Within revTPSS, TaNbN2 (C2) is found to have a theoretical smallest direct gap of 0.617 eV.

Within HSEsol, YAlTaNbO8 (P2) (using the YScTaNbO8 cell parameters) is found to have a theoretical smallest direct gap of 4.871 eV.